Simulation summary

r2SCAN meta-GGA run on Sc5Ge2Sb2 (Cmce, #64) finished: compression modulus = 77 GPa
r2SCAN meta-GGA run on LaAu4In2 (I4/mmm), (001) surface finished: electron work function = 4.22 eV
r2SCAN meta-GGA run on GaScZnO4(110) slab (Imma, #74) (remark: may be polar) finished: γ_surf = 1.70 J/m2
the study of a defect (r²SCAN, against HSE06's band edges, with one trapped carrier's self-interaction removed) run on alpha-V2Zn2O7, vanadium-site tin finished: energy of formation of the defect with the Fermi energy at the gap centre, in the growth limit that favours it = 2.19 eV
r2SCAN meta-GGA run on Sn6MgBa2 (P-3m1, #164) finished: enthalpy of formation = -0.47 eV/atom
r²SCAN+rVV10 run on ScInS3 (Cmc21) (remark: no self-trapped carrier was found) finished: self-trapping energy for holes = 0.00 eV
r²SCAN+rVV10 run on CS14(10-12) slab (R-3m, #166) finished: γ_surf = 0.14 J/m2
r2SCAN meta-GGA run on Ni9U2Ho (R-3m, #166) finished: ρ = 11.81 g/cm^3, decomposition energy ΔE_d (compound minus competing phases) = -2 meV atom⁻¹, DOS at the Fermi level = 0.78 per eV per atom
r²SCAN+rVV10 run on NaBiTe2 (R-3m) finished: ρ = 6.27 g/cm^3, decomposition energy ΔE_d (compound minus competing phases) = -62 meV atom⁻¹, crystal binding energy relative to isolated atoms = 2.82 eV/atom
rev-vdW-DF2 run on BiSb2Te3 (P-3m1) finished: volume per atom = 33.3 Å³/atom
r2SCAN meta-GGA run on Ta7Mo5 (Cmmm), (061) surface finished: electron work function = 4.69 eV
r2SCAN meta-GGA run on PbMg2N(0001) slab (P6_3/mmc, #194) (remark: on the Mg side of (0001), nearest to Mg) finished: E_a(H2(g) dissociative adsorption, r2SCAN) = 0.869 eV, adsorption energy ΔE_ads of H2 dissociated into neighboring fragments, calculated with r2SCAN = -1.02 eV, r2SCAN TS energy for H2 dissociation relative to the gas-phase molecule and clean surface = 0.87 eV
HSE06 hybrid DFT run on BaMg2O3 (C2/m) finished: calculated band gap E_g = 3.92 eV
r2SCAN meta-GGA run on SmPdSn (Pnma), species: O2 finished: energy released on O2 uptake = 9.89 eV per molecule, relative mass taken up as O2 in the first step = 2.6 %
BEEF-vdW, on RPBE's structures run on TaHf4N4(001) slab (I4/m, #87) finished: adsorption energy ΔE_O calculated with the BEEF-vdW functional = -2.40 eV
r²SCAN+rVV10 run on RhHg7Cu16Si8Te24S8 (Cm, #8) finished: calculated band gap E_g = 0.25 eV
r²SCAN+U+rVV10 run on MoCoSeO6 (P2_12_12, #18) finished: calculated band gap E_g = 2.97 eV
r2SCAN meta-GGA run on GaCu3Dy4 (Im-3m, #229) finished: compression modulus = 76 GPa
r2SCAN meta-GGA run on NiNb (R-3m, #166) finished: compression modulus = 209 GPa
the study of a defect in HSE06 (with r²SCAN's lattice and size correction) run on Nb2Sr6O11 (P1, #1), niobium-site selenium finished: HSE06 donor ionization energy = 2.51 eV, HSE06 acceptor ionisation energy of the defect, measured from the top of the valence band = 2.63 eV, min(E_T − E_V, E_C − E_T) for the deepest defect level in HSE06 = 2.51 eV
HSE06 hybrid DFT run on InMgAgSe3 (P-4, #81) finished: calculated band gap E_g = 1.61 eV
r2SCAN meta-GGA run on Rb8Na16Sb8TeSe31 (Cm), (110) surface (remark: may be polar) finished: γ_surf = 0.34 J/m2
r²SCAN+rVV10 run on Bi2Au2Ca3 (Immm, #71) finished: compression modulus = 49 GPa
HSE06 hybrid DFT run on In2Bi2Se5 (P3m1, #156) finished: calculated band gap E_g = 0.81 eV